YPdGe2 (Immm) by DFT (r2SCAN) => product of resistivity and electron mean free path along the least favourable axis 39.5 ×10⁻¹⁶ Ω m²